Within optB88-vdW//rev-vdW-DF2, the reaction SiH3N(C(CH3)(NCH3))(CH3)* → Me-amd* + SiH3* on Ru(10-11) (Me-amd: N,N'-dimethylacetamidinate) (remark: the same calculation in rev-vdW-DF2 missed its lab check; it probably has a faster way to split; only an estimate, as no saddle converged; a reactant or product has no intact minimum) is found to have a transition-state energy referenced to the vapor-phase reactant of -0.65 eV. Within r2SCAN+rVV10//rev-vdW-DF2, the reaction SiH3I* → SiH2I* + H* on Mo(111) (remark: the same calculation in rev-vdW-DF2 missed its lab check; it probably has a faster way to split; only an estimate, as no saddle converged; a reactant or product has no intact minimum) is found to have a transition-state energy referenced to the vapor-phase reactant of -2.47 eV. Within optB88-vdW//rev-vdW-DF2, the elementary step SiCl3CH2CHCH2* → SiCl2CH2CHCH2* + Cl* at the Co/Si-terminated (100) surface of CoSi (remark: the same calculation in rev-vdW-DF2 missed its lab check; DFT didn't follow the whole path) is found to have a transition-state energy referenced to the vapor-phase reactant of -1.32 eV. the elementary step AlH(CH3)2* → Al(CH3)2* + H* at the Al/Rh-terminated (110) surface of RhAl was studied in r2SCAN+rVV10//rev-vdW-DF2 (remark: the same calculation in rev-vdW-DF2 missed its lab check), where its transition-state energy referenced to the vapor-phase reactant equals -2.67 eV. the reaction N2H4* → NH2NH* + H* on Ir(111) precovered with 13.6 F per nm² (1.03 nm² cell) was studied in r2SCAN+rVV10//rev-vdW-DF2 (remark: the same calculation in rev-vdW-DF2 missed its lab check on clean surfaces' barriers; any barrier to entering the layer is left out), where its transition-state energy referenced to the vapor-phase reactant equals -2.55 eV. the reaction Al(acac)(CH3)2* → Al(acac)(CH3)* + CH3* on Rh(111) (acac: acetylacetonate) was studied in RPBE//rev-vdW-DF2, where its transition-state energy referenced to the vapor-phase reactant equals 0.57 eV. the reaction Cu(iPr-amd)* → Cu* + iPr-amd* on Al-terminated θ-CuAl2(001) precovered with 21.9 Cu per nm² (1.83 nm² cell, iPr-amd: N,N'-diisopropylacetamidinate) was studied in rev-vdW-DF2 (remark: this method missed its lab check on clean surfaces' barriers; the saddle has no imaginary mode on a rigid slab; the surface itself rearranges; counts from the reactant's rearranged layer; the layer is metastable), where its transition-state energy referenced to the vapor-phase reactant equals -4.22 eV and its change in transition-state energy from the clean surface, with both energies relative to the gas equals -0.52 eV. the reaction CH3NH2* → CH2NH2* + H* on Al-terminated RuAl(100) was studied in RPBE//rev-vdW-DF2, where its transition-state energy referenced to the vapor-phase reactant equals 1.01 eV.